r2SCAN on HSE06 geometries gives an arsenic antisite on the gallium site adjacent to a gallium vacancy defect in gallium monoarsenide (GaAs) (charge 0, spin 1/2, about C1 symmetry, nucleus: As with 4 As at 2.48 Å, part of the defect, 4.67 Å from the atom with the most spin) (remark: probably depends on the cell's size; rough, as it's sensitive to the k-mesh; the isotropic part lacks core polarization; in a test radical the isotropic part was over 25% off the all-electron value) a Fermi contact hyperfine constant of ⁷⁵As of -5.36 MHz and an axial component T of the As-75 hyperfine tensor (A∥ = a_iso + 2T) of 0.21 MHz.